ScVRu2 (space group P4/mmm, no. 123) / r²SCAN / shear modulus 99 GPa / Young's modulus 255 GPa
Fe2NiAl3 (space group P2/m, no. 10) / r²SCAN / density 5.72 g/cm³ / energy above competing phases 50 meV/atom / cohesive energy 4.48 eV/atom / states at Fermi level 0.39 per eV per atom
Ir2CuB(0001) slab (space group P6_3/mmc, no. 194) / r²SCAN / adsorption energy of whole H2O in r2SCAN -0.48 eV
Cu2BeSiS4(101) slab (space group I-42m, no. 121) / r²SCAN / surface energy 0.59 J/m2